Simulation summary

With DFT-HSE06, we obtain for an O vacancy (charge +1; the missing O was bonded to 1 In, 1 Ga and 2 Zn; nearest metals Ga at 1.9 Å, In at 2.2 Å, Zn at 2.4 Å, Zn at 2.6 Å and Ga at 3.4 Å) in amorphous InGaZnO4 (cooled at 270 K/ps) (remark: not checked against measurements; a learned potential made the glass) an energy relative to the mean of the two neighbouring charge states (positive if this form is never stable) of 0.96 eV.